Calculated properties

- MoOI(ads) on Mo(110): rev-vdW-DF2 ΔE_ZPE,ads 0.03 eV, adsorbate net charge from Bader charge analysis -1.20 e, ΔWF on adsorption, 1.12 nm² per adsorbate -0.51 eV, maximum harmonic vibrational wavenumber of the adsorbate 467 cm-1